## ordered GaTe0.5Se0.25S0.25 (space group No. 8)
PBEsol results
mean distance from the Ga site to its first shell of neighbours: 3.233 Å

## Pt4Zn3Ga3 (space group No. 10)
PBE results
mean distance from the Ga site to its first shell of neighbours: 2.795 Å

## Ga2NP (space group No. 156)
PBEsol results
remark: doubtful: the result may have an error that comes from the set-up or the analysis
mean distance from the Ga site to its first shell of neighbours: 2.142 Å

## AuGaSSe (space group No. 156), fixed AuAlSSe cell
PBE+D3(BJ) results
remark: doubtful
mean distance from the Ga site to its first shell of neighbours: 2.272 Å